Simulation summary

formula; space group; system; functional; remark; result
N2H4 on the (111) face of rhodium precovered by N,N′-dimethylacetamidinate at 2.5 per nm²; -; 1.57 nm² cell, Me-amd: N,N'-dimethylacetamidinate; rev-vdW-DF2; this method missed its lab check on clean surfaces; adsorption energy ΔE_ads (exothermic negative) -1.29 eV
HfZrO4; Pc; Y on Zr's site next to interstitial H, polar orthorhombic phase, Hf and Zr in alternate (001) planes, charge -1, spin 1/2, about C1 symmetry, nucleus: Zr with 7 O at 2.11 to 2.28 Å and 1 H at 2.50 Å, with the most spin; r²SCAN on HSE06 geometries; this charge is never the stable one; Voronoi atomic spin population ρ 0.337 electrons
amorphous oxide of In and Zn in the atomic ratio 1:1; -; "In atom (bonded to 5 O; 3.21 Å from the defect) at interstitial H (charge -1; as H on metal; nearest metals Zn at 1.6 Å, In at 1.9 Å, Zn at 2.2 Å, In at 3.2 Å and In at 3.2 Å)"; HSE06 on r²SCAN geometries; "such values missed their lab check, which had only other elements; a learned potential made the glass; usually not the lowest form at this charge; the sign means little, as η is near 1"; indium-115 quadrupolar coupling C_Q -170 MHz
loss of one Cl atom from adsorbed CH3Cl to the Al/Ru-terminated RuAl(110) surface, leaving CH3* and Cl*; -; -; harmonic transition-state theory on optB88-vdW//rev-vdW-DF2; the same calculation in rev-vdW-DF2 missed its lab check on barriers; "log10(kf/s⁻¹) at 200 °C 6.7; log10(kf/s⁻¹) at 300 °C 8.0; log10(kf/s⁻¹) at 400 °C 8.9; lg(k_rev/s⁻¹) at 300 °C, site-normalised, unit coverages -2.5; log10 of the reactive sticking coefficient at 300 °C -1.4"
OsAl; Pm-3m, No. 221; interstitial Br (Br_{i}) diffusion, P_HBr = P_H2 = 1 bar, hypothetical dilute solution with compound formation suppressed; PBEsol + harmonic transition-state theory on rescaled r²SCAN geometries and vibrations; "not checked against measurements; the small cell strains the interstitial, raising its energy; the small cell strains the saddle, raising its energy"; "common logarithm of the permeability coefficient in atoms per metre per second at 100 °C -109.5; common logarithm of the permeability coefficient in atoms per metre per second at 400 °C -53.2; common logarithm of the permeability coefficient in atoms per metre per second at 800 °C -27.0"
α-aluminum oxide; -; substitutional N impurity at the O site (N_{O}), total magnetic moment 1 μB for q = 0 and 0 μB for q = -1; DD-r²SCAN; -; "configuration coordinate displacement ΔQ for the 0/-1 transition 1.50 amu^½ Å; max. atomic displacement, 0/-1 0.13 Å"
the reaction CF3CHO* → CF3CO* + H* on Ir(100); -; -; optB88-vdW//rev-vdW-DF2; "the same calculation in rev-vdW-DF2 missed its lab check; no saddle was found on the path"; "forward barrier on the proposed reaction coordinate, measured from the adsorbed reactant 0.01 eV; apparent activation energy along the proposed path, relative to the reactant in the gas phase -1.36 eV"
amorphous oxide of In and Ga in the atomic ratio 2:1; -; "In atom (bonded to 6 O; to 7 O without the defect; 2.38 Å from the defect) at an O vacancy (charge 0; the missing O was bonded to 2 In and 2 Ga; nearest metals Ga at 1.6 Å, In at 2.1 Å, Ga at 2.2 Å, In at 2.4 Å and Ga at 3.4 Å)"; LAK on r²SCAN geometries; "such values missed their lab check, which had only other elements; a learned potential made the glass; the structure isn't a minimum in HSE06"; indium-115 quadrupolar coupling C_Q -276 MHz
TS1 in water for H3PO4 breaking the Si-O linkage of Si(CH3)(OH)2-OSiH3 (cluster model for a low-k organosilicate dielectric); -; "4 further explicit waters, etchant at 1 mol/L, associative path; at this point: Si-O forms"; B3LYP-D4/C-PCM; -; "Si–O distance to the leaving group 1.679 Å; abs(ν_imag) 99 cm^-1; forming Si–O bond distance 2.306 Å; entering group–reaction centre–leaving group angle 173 degrees"
reaction Ru(chd)(CO)* → Ru(chd)* + CO* on Ru/Si-terminated CsCl-type RuSi(110) precovered with 14.4 Si per nm²; -; 0.97 nm² cell, chd: 1,3-cyclohexadiene; RPBE//rev-vdW-DF2; "this method puts whole depositions too far uphill; the surface itself rearranges; an adsorbed state may be short-lived"; energy of reaction with all species adsorbed separately 0.53 eV
the reaction CH3C(CH3)NC(CH3)NCH(CH2)CH2* → CH3C(CH2)NC(CH3)NCH(CH2)CH2* + H* on Al-terminated NiAl(100); -; -; rev-vdW-DF2; not checked against measurements; energy of reaction with all species adsorbed separately -0.29 eV
freestanding rutile-type SnO2 (P42/mnm) nanosheet with (110) faces and a thickness of 6 cation layers; -; 2x1 cell, bare film, Ge-doped at 1 Sn sites, cell area 43 Å², dopants at the surface cation sites; r²SCAN+rVV10; this method missed its lab check; E_seg(Ge) vs. slab center, negative means segregation is favored -0.147 eV per Ge
Ni2Al3; P-3m1, No. 164; vacancy-assisted Zr migration, replacing nickel, with a nickel-site vacancy as its partner; DFT-r2SCAN; "not checked against measurements; the host rearranges differently round the pair and the lone vacancy; in the lowest pair an atom of Al has filled the Ni vacancy and left its own site empty"; binding energy of the solute–vacancy pair (positive values mean binding) 0.51 eV
AlN (aluminum nitride); F-43m, No. 216; sheared along [11-2] on (111), cell otherwise free to relax; HSE06 on r²SCAN geometries; the same calculation in r2SCAN missed its lab check; τ_ideal (est. at r2SCAN γ_peak) 12.4 GPa
amorphous In-Zn oxide (In:Zn = 1:2); -; "Zn atom (with a share of the trapped electrons; neighbours O at 1.95, 2.01 and 2.07 Å; nearest metal Zn at 2.53 Å; 1.65 Å from the defect) at an O vacancy (charge 0; the missing O was bonded to 1 In and 3 Zn; nearest metals Zn at 1.5 Å, Zn at 1.7 Å, Zn at 1.8 Å, In at 2.8 Å and In at 2.9 Å)"; DFT-r2SCAN; a learned potential made the glass; ns(defect) − ns(no defect) within the same atom's sphere 0.06
hydrogen in-diffusion at Ti(0001); -; H areal density 1.9 nm⁻², from the energetically preferred site in the top 2.15 Å to that 2.15–4.3 Å below the surface; r²SCAN+rVV10 on rescaled rev-vdW-DF2 geometries; "the same calculation in rev-vdW-DF2 missed its lab check; magnetic, but relaxed without spin"; overall activation barrier Ea (not ZPE-corrected) 0.54 eV